First-principles data

r2SCAN+rVV10 predicts that the (10-4) surface plane of NaCa3AlAs2Se2 (C2/c) has a surface energy γ of 0.61 J/m^2.
DFT-r2SCAN predicts that the (0001) surface plane of AlB2-type magnesium diboride (P6/mmm) (remark: on (0001), N next to Mg, H to B and Mg) has a NH3 dissociation barrier starting from the gas-phase molecule at the r2SCAN level of 0.02 eV, a r²SCAN barrier height ΔE‡ for dissociating adsorbed NH3 of 1.02 eV and a r2SCAN saddle-point energy for NH3 dissociation of 0.02 eV.
DFT-r2SCAN gives HfTiIn5 (Cmmm) a largest atom-resolved magnetic moment of 0.78 μ_B, a spontaneous magnetization of 0.00 T, a magnitude of the spin polarization at the Fermi level of 0.00 % and a FM stabilisation energy against the most favourable competing order of -5 meV per magnetic atom.
r2SCAN+rVV10 predicts that Rb31Ga(BF4)2Br24Cl6 (R3m) has a density of 3.32 g/cm³, a signed distance to the hull of all other phases (positive above) of 20 meV per atom and an atomisation energy per atom of 3.47 eV per atom.
r2SCAN, against HSE06's band edges predicts that the K interstitial in La4Al2O9 (P2_1/c) has a donor level below the CBM of 0.88 eV and an ionisation energy of the defect's deepest level with respect to the closer band edge of 0.88 eV.
DFT-PBEsol predicts that MgPtZn2 (I4/mmm) has a calculated Eg of 0.00 eV.
DFT-r2SCAN predicts that Na4MgAl2GeO8 (Pc) has an EST(h⁺) of 1.05 eV and a separation between the STH level and the top of the valence band of 2.31 eV.
DFT-HSE06 predicts that C51O (R3) has an atomic volume of 5.6 Å³ per atom.
DFT-HSE06 gives Ca3Ge2S2 (R-3m) a calculated direct band gap of 0.97 eV and a calculated E_gap with SO coupling of 0.68 eV.
DFT-r2SCAN gives SnB3O6 (P2) a net magnetization of 0.00 μ_B/atom.
DFT-r2SCAN gives TaAgAl (P4/nmm) a density of 10.42 g/cm³, a signed distance to the hull of all other phases (positive above) of 69 meV per atom, an atomisation energy per atom of 4.96 eV per atom and a DOS(EF) of 0.36 per eV per atom.
DFT-r2SCAN gives chromium arsenate (Cmcm) a density of 4.77 g/cm³, a signed distance to the hull of all other phases (positive above) of 21 meV per atom and an atomisation energy per atom of 4.72 eV per atom.